Computed values

Within r2SCAN+rVV10, MoO2Cl2 adsorbed on a full inhibitor layer of acetic acid (bound by AcOH + OH* → C2H3O2* + H2O; 3.4 per nm²) on amorphous SiO2 with 4.1 OH per nm² (1.45 nm² cell) (remark: not checked against measurements; one patch of a glass that a learned potential made; the slab has a lower form) is found to have an energy change on adsorption of the intact molecule (negative if bound) of -0.81 eV.
t-HfO$_2$:In (P42/nmc) with 12.5% In on the cation sublattice and 3.12% charge-compensating V_O on the O sublattice (stress-free, one quasi-random Hf28In4O62 cell) was studied in PBEsol (remark: not checked against measurements; the tetragonal cell is distorted, and is tetragonal only on average), where its shortest pseudocubic lattice parameter equals 5.074 Å, its b$_{pc}$ (a$_{pc}$ ≤ b$_{pc}$ ≤ c$_{pc}$) equals 5.081 Å and its maximum pseudocubic lattice parameter equals 5.128 Å.
Within ωB97M-V//ωB97X-D3(BJ), gaseous IrMeCl3 (name: trichloro(methyl)iridium) is found to have a 2S+1 (ground state) of 2.
the reaction N2H4* + CH3O* → CH3OH* + NH2NH* on N-terminated ε-TaN(10-11) was studied in rev-vdW-DF2 (remark: not checked against measurements), where its Δ$_r$E for separately adsorbed species equals 0.34 eV.
Within r2SCAN+rVV10, the reaction Cl* + H* → HCl(g) (recombinative desorption) at the two atoms of one dimer (Si-Cl and Si-H) on hydrogen-covered Si(001)-(2×1) surface, apart from the reaction site, with one arsenic atom directly underneath that site (2.36 nm² cell) (remark: not checked against measurements; its electronic state is in doubt) is found to have a ΔE$_{rxn}$ (separated products) of 2.17 eV and an energy required to desorb the gaseous product of 0.18 eV.
Within HSE06 on r2SCAN geometries, an O atom (bonded to 2 In and 2 Zn; to 1 In and 2 Zn without the defect; 2.50 Å from the defect) at interstitial H (charge -1; as H on metal; nearest metals Zn at 1.7 Å, In at 2.0 Å, Ga at 2.9 Å, Zn at 2.9 Å and Zn at 3.2 Å) in non-crystalline In–Ga–Zn oxide with [In]:[Ga]:[Zn] = 3:1:2 (remark: such values missed their lab check; a learned potential made the glass; usually not the lowest form at this charge) is found to have a ¹⁷O quadrupolar coupling constant C_Q of -3.08 MHz.
Within BEEF-vdW on rescaled rev-vdW-DF2 geometries, substitutional As on one Si site 1.9 Å below the Si-terminated PtSi(011) surface (axes b < a < c) (remark: the same calculation in rev-vdW-DF2 missed its lab check on pure metals; metastable, as the impurity lies lower away from the site) is found to have an E$_{form}$(As_Si) with respect to AsH$_3$(g) − 3/2 H$_2$(g) and solid Si of 0.29 eV and an energy change on moving the impurity to this site from an equivalent site 5.1 Å below the surface of -0.10 eV.
Gd on Si's site in ZrSiO4 [I41/amd] was studied in DD-RSH-CAM (remark: this method missed its lab check), where its minimum stable charge q$_{min}$ equals -1 e.
the reaction CH2NH* → CH2N* + H* on Ru(10-15) was studied in rev-vdW-DF2 (remark: this method missed its lab check), where its activation energy from the adsorbed reactant equals 1.12 eV and its energy of the activated complex relative to the reactant in the gas phase equals -1.23 eV.
the H$_3$PO$_4$-promoted aqueous-phase hydrolysis of the Si-O linkage in the SiF$_3$-OSiH$_3$ cluster representing SiO$_2$ (3 further explicit waters, etchant at 1 mol/L, associative path) was studied in DLPNO-CCSD(T)/CBS//B3LYP-D4 plus ωB97M-V/SMD solvation (remark: this method missed its lab check), where its relative Gibbs energy of the pre-reactive complex (25 °C, separated reactants as zero) equals 28.3 kJ mol⁻¹, its first transition-state free energy referenced to the reactants at infinite separation (silicon–oxygen bond formation, 25 °C) equals 50.0 kJ mol⁻¹, its relative Gibbs energy of intermediate 1 (adduct, 25 °C, separated reactants = 0) equals 33.9 kJ mol⁻¹, its Gibbs free energy of the second intermediate (adduct) relative to the separated reactants at 25 °C equals 43.4 kJ mol⁻¹, its Gibbs energy of the third reaction intermediate (adduct) minus the summed Gibbs energies of the individual reactants at 25 °C equals 41.2 kJ mol⁻¹ and its ΔG$_{TS4}$ relative to the sum of the isolated reactants (Si-O scission, T = 25 °C) equals 58.5 kJ mol⁻¹.
Within r2SCAN+rVV10, the reaction C=C + H2O → C(OH)-CH of one molecule with one C=C bond in a-C:H network whose H atomic fraction is 36% (represented by C$_{96}$H$_{54}$) (at one 1.34 Å bond picked as typical, with the attacked C bonded to 1 H and 2 C, and the double bond's other C to 3 C at angles of 117° and 126° to the bond, at the transition state) (remark: the glass is a bond-switching model) is found to have an attacked-C Bader charge of -0.02 e, a Bader charge of the double bond's other C of -0.03 e, a net atomic charge of the molecule's O from Bader analysis of -1.12 e and a Bader charge on the transferred H atom of 0.26 e.
Within RPBE//rev-vdW-DF2, L12 Zr$_3$Al (remark: not checked against measurements) is found to have a free energy of formation at 200 °C from harmonic phonons of -0.276 eV/atom, a free energy of formation at 300 °C from harmonic phonons of -0.273 eV/atom and a free energy of formation at 400 °C from harmonic phonons of -0.270 eV/atom.
the gas-phase reaction Al(NEt2)3 → Al(NEt2)2 + NEt2 was studied in PBE0-D3(BJ) (remark: not checked against measurements), where its bond dissociation enthalpy (BDE) at 298 K equals 362.0 kJ mol⁻¹ and its entropy change of the reaction at 298 K and 1 bar equals 211 J/(mol K).
the H–Sr pair (neutral atoms, isolated) (lowest electronic state found, head-on collision, by centre-of-mass energy) was studied in scalar-relativistic Hartree-Fock (remark: not checked against measurements), where its internuclear separation at closest approach for E = 1000 eV equals 0.1774 Å and its internuclear separation at closest approach for E = 3000 eV equals 0.0933 Å.
an extra Li atom in amorphous Ta2N (relaxed from the largest voids, mean over sites) was studied in r2SCAN (remark: a learned potential made the glass), where its Bader charge of Li at the saddle point of the lowest-barrier hop equals 0.82 e, its Bader volume of Li at the saddle point of the lowest-barrier hop equals 2.7 Å^3, its magnetic moment of Li at the saddle point of the jump with the lowest migration barrier equals 0.0 μ_B and its first-neighbor distance of Li at the saddle of the hop with the lowest activation energy equals 1.88 Å.
Within transition-state theory on r2SCAN-D4//PBE0-D3(BJ), the gas-phase reaction WO2Br2 + NH3 → WO2Br(NH2) + HBr (remark: not checked against measurements; the barrier from the reactants' complex may be much higher) is found to have a log10 of the reaction frequency per molecule (s⁻¹) in 100 Pa of co-reactant at 200 °C of -3.4, a log10 of the reaction frequency per molecule (s⁻¹) in 100 Pa of co-reactant at 300 °C of -2.4 and a log10 of the reaction frequency per molecule (s⁻¹) in 100 Pa of co-reactant at 400 °C of -1.6.
Within scalar-relativistic r2SCAN, the Ne–Br pair (neutral atoms, isolated) (lowest electronic state found, classical scattering by the repulsive part of the potential, Ne striking Br at rest, by laboratory energy) (remark: not checked against measurements) is found to have a −(1/N)(dE/dx)_n at E = 125 eV of 115 eV Å², a −(1/N)(dE/dx)_n at E = 376 eV of 205 eV Å², a −(1/N)(dE/dx)_n at E = 1253 eV of 334 eV Å² and a −(1/N)(dE/dx)_n at E = 3758 eV of 452 eV Å².
Within ωB97X-D3(BJ), gaseous ZrCl3(OSiH3) (name: trichloro(siloxo)zirconium) is found to have a stockholder (Hirshfeld) charge on Zr of 0.72 e, a charge on each chlorine atom by Hirshfeld partitioning of -0.18 e and a Hirshfeld charge on the siloxo ligand of -0.17 e.
The reaction AlMe3 → AlMe2* + Me* (AlMe3 = trimethylaluminium) at a full inhibitor layer of acetic acid (bound by AcOH → C2H3O2* + ½ H2; 6.7 per nm²), less one molecule per cell, on bare copper(111) (1.48 nm² cell) was studied in r2SCAN+rVV10 (remark: not checked against measurements; the inhibitors move aside, over an unknown barrier), where its reaction energy to the adsorbed products, relative to the separated reactants equals -2.17 eV.
Within PBEsol (partly with r2SCAN force constants) + T-matrix and Boltzmann transport, $\mathrm{Hf_{In}}$ in InP (charge +1, no free-carrier scattering) (remark: the same calculation in r2SCAN missed its lab check on dopants that give free carriers; the defect's scattering is probably a little low) is found to have a concentration of defects at which the phonon thermal conductivity at 300 K falls by 10% of 4.7e+18 per cm³ and a concentration of defects at which the phonon thermal conductivity at 300 K falls by 50% of 7.6e+19 per cm³.
Within rev-vdW-DF2, SiFI3* dissociation to SiFI2* + I* over the hexagonal MoSi2(10-11) surface with Si termination is found to have a transition-state Si–I bond length for the bond being broken of 2.67 Å, an imaginary frequency of the transition state (magnitude, rigid slab) of 48 cm-1, a q$_{ads}$(TS), net Bader charge of -0.16 e and a ZPE(TS) − ZPE(reactant state) of -0.02 eV.
a freestanding (111)-oriented Hf$_{0.5}$Zr$_{0.5}$O$_2$ thin film 5 cation layers thick, cut from the ferroelectric orthorhombic Pca2_1 phase (polar axis c, Hf and Zr in alternate planes, with 1 × (OH⁻ added on the positive face and H⁺ added on the negative face) per 45 Å² cell) was studied in r2SCAN on r2SCAN+rVV10 geometries (remark: not checked against measurements), where its E$_{surf}$ (mean of both faces, relative to the crystal and free H2O at 0 K) equals 1.01 J/m^2, its formation energy relative to monoclinic P21/c bulk and gas-phase H$_2$O at 0 K equals 341.3 meV per cation, its ΔE$_{bulk}$ of the parent phase relative to the m-phase (P21/c) equals 54.6 meV per cation and its adsorption energy ΔE$_{ads}$ of H$_2$O on the bare slab, normalized per pair of surface charges added (negative if stabilizing) equals -2.275 eV.
Within LAK + Landauer transport, the Σ3 (111)[1-10] symmetric tilt grain boundary in CsCl-type NiAl (remark: the same calculation in r2SCAN missed its lab check on pure metals' clean boundaries) is found to have a specific resistance of 0.718 fΩ m², an average probability of electron reflection of 43.6 % and an areal Landauer conductance of 0.6073 ×10¹⁵ S/m².
A Zn atom (bonded to 5 O; to 4 O without the defect; 3.78 Å from the defect) at interstitial H (charge -1; as a hydroxyl; nearest metals Zn at 2.3 Å, Ga at 2.4 Å, Zn at 2.6 Å, Ga at 2.7 Å and Zn at 2.7 Å) in amorphous InGaZnO4 was studied in r2SCAN (remark: not checked against measurements; a learned potential made the glass; the structure isn't a minimum in HSE06; it may ionize in a larger cell; metals trap two of the electrons, and in HSE06 such forms are almost never as stable as charge +1; includes a lasting rearrangement of the glass; without the cell's charged background, about 0.2 eV higher per unit of positive charge; with the core hole its sign may differ), where its Zn 1s binding energy shift in the initial-state approximation, relative to the Zn mean in the pristine film equals 0.13 eV and its initial-state zinc 1s core-electron binding energy minus that of the same atom without the defect equals 0.17 eV.
a β-Ga$_2$O$_3$ film (C2/m phase, ($\bar{2}$01) orientation, free-standing, 6 cation layers) (indexed on a 12.2 × 3.0 × 5.8 Å cell, 2×1 cell, with 2 × (O replaced by 2 F) on each face per 45 Å² cell) was studied in r2SCAN on r2SCAN+rVV10 geometries (remark: not checked against measurements), where its E$_{surf}$ (mean of both faces, relative to the crystal and free HF and H2O at 0 K) equals -0.27 J/m^2, its energy relative to the bulk β (C2/m) phase and free HF and H2O at 0 K equals -63.3 meV per cation, its surface reaction energy for HF on the bare film, per O swapped for 2 F with H$_2$O eliminated (negative if downhill) equals -1.891 eV and its absolute vacuum-level difference between the two surfaces equals 0.00 eV.
Within ωB97M-V//ωB97X-D3(BJ), the Br-loss channel forming FeOBr⁻ in DEA to gaseous FeOBr$_2$ (remark: not checked against measurements; unsure, as CCSD(T) disagrees) is found to have a thermochemical threshold E$_{th}$(0 K) of -1.27 eV.
wurtzite Al$_{0.75}$Sc$_{0.25}$N co-doped with Ca (4.17% of cation sites) and Zr (4.17% of cation sites) (stress-free, one quasi-random Al32Sc12Zr2Ca2N48 cell) was studied in LDA, where its static relative permittivity ε$_r$ normal to c at constant strain equals 10.00 and its low-frequency dielectric constant for E ∥ c, clamped cell equals 13.79.
Within ωB97M-V//ωB97X-D3(BJ), the gas-phase fragmentation of CH$_2$FI⁺ to I⁺ and neutral CH$_2$F (remark: not checked against measurements) is found to have a D(0 K) of 2.88 eV.
gaseous InMe2(O2CH) (name: (formato)dimethylindium) was studied in ωB97M-V//ωB97X-D3(BJ), where its In(5p) character of the attached electron's orbital in the anion's rearranged structure equals 43 %, its In(5s) character of the attached electron's orbital in the anion's rearranged structure equals 25 %, its C(2p) character of the attached electron's orbital in the anion's rearranged structure equals 14 %, its H(1s) character of the attached electron's orbital in the anion's rearranged structure equals 4 %, its added-electron MO fraction not in occupied free-atom subshells, rearranged anion equals 8 % and its rms radius of the added electron's orbital after rearrangement of the anion equals 2.1 Å.
Within r2SCAN, the La_Zr substitutional defect in the TiN(001)/m-ZrO$_2$(010)/TiN(001) heterostructure with 5.5 O/nm² in excess (2.8 Å from the electrode's outer plane at interface 1, at a site bonded to 7 O, 9.2×10¹³ per cm²) (remark: one site in one model; includes a wider rearrangement of the stack; not checked against measurements) is found to have an E$_{form}$ at the electrode E$_F$ vs. dhcp La and hcp Zr of 0.74 eV.
the reaction HfI* → Hf* + I* on Si-terminated HfSi(210) (axes b < c < a) was studied in harmonic transition-state theory on RPBE//rev-vdW-DF2, where its log10(k$_1$/s⁻¹), forward step, T = 200 °C equals 2.7, its log10(k$_1$/s⁻¹), forward step, T = 300 °C equals 4.4, its log10(k$_1$/s⁻¹), forward step, T = 400 °C equals 5.6 and its base-10 logarithm of the per-site reverse rate constant in s⁻¹ at 300 °C and unit coverages equals 12.9.
t-ZrO$_2$:Mg (P42/nmc) with 3.12% Mg on the cation sublattice and 1.56% charge-compensating V_O on the O sublattice (clamped to the polar phase's (111) plane at +2% biaxial strain, in its own lowest orientation, one quasi-random Zr31MgO63 cell) was studied in r2SCAN+rVV10 (remark: not checked against measurements; the tetragonal cell is distorted, and is tetragonal only on average), where its shortest pseudocubic lattice parameter equals 5.113 Å, its b$_{pc}$ (a$_{pc}$ ≤ b$_{pc}$ ≤ c$_{pc}$) equals 5.118 Å and its maximum pseudocubic lattice parameter equals 5.231 Å.